{"compound": "ordered LaFeSi1.25Ge0.75", "space_group": "Cm", "method": "r²SCAN+rVV10", "remark": "doubtful: it includes the strain energy of another functional's geometry", "energy of mixing from LaFeSi2 and LaFeGe2 in the P21/m structure [meV/atom]": -14.19}